{"compound": "stannite HgCu2GeS4", "system": "Cd substituting for Cu (Cd_Cu), sublattice concentration 1/8", "method": "N12", "remark": "doubtful: it includes the strain energy of another functional's geometry", "substitution energy [eV]": 0.52}